{"compound": "amorphous HfO2 with 6.7 OH per nm², carrying the product of O-H* + Ru(cymene)(chd) → O-Ru(cymene)(chd·H)*", "system": "reaction Ru(cymene)(chd·H)* + H2 → RuH(cymene)(chd·H)* + H* (with that H on an atom that held the fragment), 1.19 nm² cell", "method": "ωB97M-V//r²SCAN+rVV10", "remark": "not checked against measurements; a product has no bond to the surface, and might desorb; one patch of a glass that a learned potential made; other bonds change too", "reaction energy from the separated reactants to the adsorbed products [eV]": -0.59}
{"compound": "clean TiN(100)", "system": "reaction [C4H7O2]* + Mo(CO)6 → [C4H7O2]Mo(CO)5* + CO at a full inhibitor layer of butanoic acid (bound by nPrCOOH → C4H7O2* + ½ H2; 5.6 per nm²), less one molecule per cell,, 1.78 nm² cell", "method": "r²SCAN+rVV10", "remark": "not checked against measurements; other bonds change too", "reaction energy from the separated reactants to the adsorbed products [eV]": 0.89}
{"compound": "α-cristobalite SiO₂(101) surface with a single-silanol density of 4.9 nm⁻²", "system": "reaction Ru(PhEt)(Et-chd) → Ru(PhEt)* + Et-chd (with further changes of bonds; Ru(PhEt)(Et-chd) = (1-ethyl-1,4-cyclohexadiene)(ethylbenzene)ruthenium), 1.63 nm² cell", "method": "optB88-vdW//r²SCAN+rVV10", "remark": "not checked against measurements; other bonds change too", "reaction energy from the separated reactants to the adsorbed products [eV]": 0.06, "energy of the separated products relative to the separated reactants [eV]": 0.50, "desorption energy E_des of the gas-phase product [eV]": 0.44}